Simulation summary

r2SCAN+rVV10 run on unsupported (111) nanosheet comprising 2 cationic layers of orthorhombic Pca21-HfO₂, polar c axis, coverage of 4 H₂O per 45 Å² on each face (remark: not checked against measurements) finished: mean bond length of oxygen with 3 cation neighbours on the positively polarised face = 2.10 Å, average q_Bader of O bound to 3 cations (P+ face) = -1.31 e, mean bond length of oxygen with 4 cation neighbours on the positively polarised face = 2.18 Å, average q_Bader of O bound to 4 cations (P+ face) = -1.35 e, mean bond distance to the cation for 1-coordinate OH on the positively polarised face = 2.11 Å, avg. Bader partial charge of OH (bound to 1 cation, positive polar surface) = -0.70 e
r2SCAN+rVV10 run on slab model of the monoclinic ZrO₂ (110) surface (P21/c, free-standing, 8 cation layers), 1 H₂O adsorbed on each surface per 39 Å² cell (remark: not checked against measurements) finished: mean bond length of surface oxygen with 3 cation neighbours = 2.11 Å, average q_Bader of surface O bound to 3 cations = -1.31 e, ⟨dM–OH⟩ for 1-coordinate surface OH = 2.06 Å, mean net Bader charge of OH attached to 1 cation at the surface = -0.68 e, average M–OH bond length for surface OH coordinated to 2 cations = 2.14 Å, average net charge from Bader analysis of surface OH attached to 2 metal centers = -0.69 e
r2SCAN+rVV10 run on unsupported (011) nanosheet comprising 8 cationic layers of orthorhombic Pca21-Hf₀.₅Zr₀.₅O₂, polar axis along c, alternating Hf and Zr planes, 1 H₂O adsorbed on each surface and 1 H⁺ transferred from the positive to the negative surface per 37 Å² cell (remark: not checked against measurements) finished: ⟨dM–O⟩ for μ_3-O at the negative polar surface = 2.10 Å, average Bader charge of O bonded to 3 cations at the negative polar face = -1.31 e, mean bond distance to the cation for 1-coordinate OH on the negatively polarised face = 2.04 Å, average net Bader charge of 1-fold cation-coordinated OH at the negative polar surface = -0.66 e, average M–OH distance for OH bridging 2 metal centers on the P− side = 2.22 Å, mean Bader charge of μ_2-OH on the face at the negative end of the polarization = -0.70 e